{"compound": "CaAs4", "space_group": "P2_1/c", "method": "GLLB-SC", "computed smallest direct gap [eV]": 1.550}